Simulation summary

1. amorphous In-Ga-Zn oxide (In:Ga:Zn = 3:1:2), Zn atom (bonded to 4 O; 3.57 Å from the defect) at an O vacancy (charge +2; the missing O was bonded to 2 In and 2 Zn; nearest metals Zn at 1.9 Å, In at 2.2 Å, In at 2.3 Å, Zn at 2.5 Å and In at 3.6 Å): LAK on r2SCAN geometries (remark: such values missed their lab check; a learned potential made the glass) ⁶⁷Zn NMR quadrupolar coupling parameter C_Q -18.9 MHz
2. Si-terminated bare CoSi₂(111) surface (outermost trilayer Si-Co-Si), O atom (bonded to N, and to Si of the surface) of intact adsorbed Co(CO)3(NO), coverage 0.91 per nm²: r2SCAN+rVV10 (remark: at best metastable, as a reacted form is lower) bond length d(O-N) 1.44 angstrom, d(O–Si_surf) 1.76 angstrom, height above the topmost non-hydrogen atom of the adsorbate-free surface 1.5 angstrom